Simulation summary

GaAlSb2 (No. 115), phosphorus dopant on an aluminum site (P(Al)), ordered phase of the alloy
functional: r2SCAN+rVV10
Bader charge on P for defect charge state q = +2: -0.54 e
Bader charge on P for defect charge state q = +1: -0.43 e
Bader charge on P for defect charge state q = 0: -0.33 e